First-principles data

[PBEsol] YCuSnS3 in Ama2, orthorhombic: calculated bandgap energy = 1.23 eV